First-principles data

According to hybrid DFT (HSE06), In3 Pd7 (C2/m, No. 12) has a density of states within about 0.2 eV of the Fermi level of 0.225 states/eV per atom. According to AM05, an Ag-for-Rh substitution (Ag_Rh) (site 2 of 3) in Rh5 W4 Zn1 (P4/mmm, No. 123) (20% Ag) has a density of states within about 0.4 eV of the Fermi level of 0.581 states/eV per atom. According to DFT (r2SCAN), a N-for-O substitution (N_O) in a sheet of O1 Sn1 (5.56% N) has a density of states within about 0.4 eV of the Fermi level of 0.139 states/eV per atom. According to DFT (LDA), the (110) surface of Ru (Fm-3m) (16.0 Å film) has a density of states within about 0.2 eV of the Fermi level of 1.172 states/eV per atom. At the DFT (PBEsol) level, a film, in (110) orientation, of Cu1 Ta2 W1 (about 9 Å thick, with Pt for the outermost Cu) shows a mean distance to the nearest neighbour of 2.675 Å, a height between the outermost atoms of 6.835 Å and a distance from a replaced site to the nearest atom of the rest of the film of 2.665 Å. At the HSE06+D3(BJ) level, a sheet of PdSeS (P3m1) (3 layers) (remark: doubtful: this k-mesh is coarse for a metal) shows a work function of 4.83 eV. According to hybrid DFT (HSE06), Al1 Ga5 In1 Sb7 (P1, No. 1) (middle pair) has a lattice constant a of 7.590 Å, a lattice constant b of 7.591 Å, a lattice constant c of 15.80 Å and a shortest distance between the two In atoms of 6.204 Å. According to DFT (PBEsol), Fe4 Ni1 Pt1 (Pmmm, No. 47) has a lowest optical phonon at the zone centre (negative if imaginary) of 92.33 cm⁻¹.